First-principles data

Calculations on the (010) surface of InGa3N2Sb2 (Cm) (9.5 Å film) with GGA-PBEsol yield an electron affinity χ of 4.29 eV. With HSE, we obtain for ordered Hg₀.₄Zn₀.₆Te (112̄0) (R3m, No. 160) (8.8 Å film) an electron affinity χ of 3.67 eV. With r²SCAN+D3(BJ)-ATM+SOC, we obtain for a (110) slab of lutetium orthoniobate (LuNbO₄) (C2/m, No. 12) (11.3 Å film) an electron affinity χ of 2.61 eV. Calculations on a two-dimensional crystal of ordered Hf₀.₇₅Ti₀.₂₅S₀.₅Se₁.₅ (C2/m, No. 12) (1 layer) with optPBE-vdW yield an electron affinity χ of 5.45 eV. Calculations on Sc₂BiSbO₈ (010) (Cmmm, No. 65) (10.4 Å film) with HISS yield an electron affinity χ of 6.12 eV. With r²SCAN, we obtain for Ag₂AuVS₄ (100) (I4̄2m, No. 121) (8.3 Å film) an electron affinity χ of 5.70 eV. With LDA, we obtain for ordered Mg₀.₂Cd₀.₈Se (100) (I4̄, No. 82) (9.6 Å film) an electron affinity χ of 5.01 eV. With r²SCAN+rVV10, we obtain for Cu₂HgIn₂S₅ (010) (Cm, No. 8) (3.9 Å film) an electron affinity χ of 4.03 eV.